Task: estimate the r2SCAN result for Ca5Zn2Bi (space group #140).
Answer: volume 30.1 Å^3/atom

Q: What does r2SCAN+rVV10 give for DyPaPo4 (space group #44)?
A: The volume is 32.8 Å^3/atom.

Task: estimate the r2SCAN result for CePu4O10 (space group #139).
Answer: volume 13.2 Å^3/atom

Task: estimate the r2SCAN+rVV10 result for Rb4VS4 (space group #137).
Answer: volume 31.8 Å^3/atom

Q: What does r2SCAN give for Ca2Cu2US5 (space group #12)?
A: The volume is 20.6 Å^3/atom.

Task: estimate the r2SCAN result for YMg3Zn (space group #11).
Answer: volume 23.0 Å^3/atom

Q: What does r2SCAN+rVV10 give for Ca2SiSe4 (space group P21/m)?
A: The volume is 25.1 Å^3/atom.

Task: estimate the r2SCAN+rVV10 result for CeGdGa2I2 (space group #156).
Answer: volume 30.2 Å^3/atom

Task: estimate the r2SCAN+rVV10 result for Cs3Ac3USe8 (space group #166).
Answer: volume 39.5 Å^3/atom

Q: What does r2SCAN give for La3Zn8In3 (space group #71)?
A: The volume is 21.3 Å^3/atom.

Q: What does r2SCAN give for La2RhZn3Ga4 (space group #115)?
A: The volume is 19.3 Å^3/atom.

Task: estimate the r2SCAN+U result for KAgPuBr6 (space group #163).
Answer: volume 36.3 Å^3/atom

Task: estimate the r2SCAN+rVV10 result for C6H6N2O8U (space group Pc).
Answer: volume 10.3 Å^3/atom

Q: What does r2SCAN give for Sc5TiAl3 (space group #193)?
A: The volume is 20.6 Å^3/atom.

Q: What does r2SCAN give for LaRhAl4 (space group Cmcm)?
A: The volume is 19.3 Å^3/atom.

Q: What does r2SCAN+rVV10 give for KAg2Br3 (space group #59)?
A: The volume is 28.0 Å^3/atom.

Task: estimate the r2SCAN+rVV10 result for CsCl4F (space group C2/m).
Answer: volume 32.1 Å^3/atom

Q: What does r2SCAN give for LaNiGe (space group I41md)?
A: The volume is 21.1 Å^3/atom.

Task: estimate the r2SCAN result for NdPtSn (space group Pnma).
Answer: volume 23.2 Å^3/atom

Task: estimate the r2SCAN result for Sc2FeRh9 (space group P4/mmm).
Answer: volume 14.4 Å^3/atom

Task: estimate the r2SCAN result for Sc5CP2 (space group #55).
Answer: volume 17.1 Å^3/atom

Task: estimate the r2SCAN result for NbNi9Si2 (space group #123).
Answer: volume 11.0 Å^3/atom

Q: What does r2SCAN+rVV10 give for Cs3AuS2 (space group #167)?
A: The volume is 39.3 Å^3/atom.

Q: What does r2SCAN+rVV10 give for K3PaTe8 (space group I-42m)?
A: The volume is 39.4 Å^3/atom.